DFT results

Calculations on ZnBeGe$_2$As$_4$ (I$\bar{4}$) (+0.5% uniaxial strain along [110]) with HSE06 yield a lowest optical phonon at the zone centre (negative if imaginary) of 90.77 cm⁻¹. Calculations on SrGeF$_6$ (Fm$\bar{3}$m) with PET-MAD-S 1.6 (machine-learned potential) yield a lowest optical phonon at the zone centre (negative if imaginary) of -34.07 cm⁻¹. Calculations on CuGaO2 (I-42d) with PBEsol yield a lowest optical phonon at the zone centre (negative if imaginary) of -75.24 cm⁻¹. Calculations on Zn7S3Te4 (Imm2) (+1.5% shear strain between [001] and [100]) with PBEsol yield a lowest optical phonon at the zone centre (negative if imaginary) of 36.57 cm⁻¹. Calculations on Sn$_2$Au$_2$MgSr (P$\bar{3}$m1) (on the lattice of SrMgAu2Ga2) with SevenNet-0 (machine-learned potential) yield a lowest optical phonon at the zone centre (negative if imaginary) of 46.30 cm⁻¹. With rVV10, we obtain for L12 Pt3Ag (Pm-3m) (-0.8% uniaxial strain along [001]) a lowest optical phonon at the zone centre (negative if imaginary) of 112.2 cm⁻¹. Calculations on BiPSe2I2 (Pm) with PET-OMat-S+D3(BJ) (machine-learned potential) yield a lowest optical phonon at the zone centre (negative if imaginary) of -51.42 cm⁻¹. Calculations on CrNb$_5$ (Cmmm) (-3.6% biaxial strain in the (010) plane, other dimensions held) with PBEsol yield a lowest optical phonon at the zone centre (negative if imaginary) of 130.3 cm⁻¹. With LDA, we obtain for LaGe$_2$ (I4$_1$/amd) (on the lattice of LaSi2) a lowest optical phonon at the zone centre (negative if imaginary) of 73.43 cm⁻¹. Calculations on Li2TiF6 (P-31m) (+1.12% shear strain between [0001] and [1-100]) with r²SCAN yield a lowest optical phonon at the zone centre (negative if imaginary) of 181.2 cm⁻¹, a mean electronic relative permittivity of 2.461 and a long-wavelength refractive index (mean over directions) of 1.569. With r²SCAN, we obtain for Ruddlesden-Popper ZrBa$_2$O$_4$ (at 3 GPa) a lowest optical phonon at the zone centre (negative if imaginary) of 89.29 cm⁻¹, a mean electronic relative permittivity of 4.177, a long-wavelength refractive index (mean over directions) of 2.044 and a birefringence (extraordinary less ordinary index) of 0.036. With PET-OMat-S (machine-learned potential), we obtain for Cs4BeAs2 (R-3m) a lowest optical phonon at the zone centre (negative if imaginary) of 32.43 cm⁻¹. With PBEsol, we obtain for ScSn3C3N (Pm) (on the lattice of GaSn3C3N) a lowest optical phonon at the zone centre (negative if imaginary) of 87.86 cm⁻¹. Calculations on NbFeF$_6$ (Fm$\bar{3}$m) (-0.5% biaxial strain in the (001) plane) with r²SCAN (remark: doubtful: the run may have ended in a false, metastable or unconverged electronic or spin state) yield a lowest optical phonon at the zone centre (negative if imaginary) of -326.3 cm⁻¹. With r²SCAN, we obtain for Ge$_4$S$_2$SeTe (Cm) (remark: doubtful: it relaxed to a cell whose proportions differ from the given one's by over 8%) a lowest optical phonon at the zone centre (negative if imaginary) of 54.55 cm⁻¹, a mean electronic relative permittivity of 17.76 and a long-wavelength refractive index (mean over directions) of 4.215. With PBEsol, we obtain for BiSbV2O8 (P2) a lowest optical phonon at the zone centre (negative if imaginary) of 31.97 cm⁻¹, a mean electronic relative permittivity of 4.823 and a long-wavelength refractive index (mean over directions) of 2.196.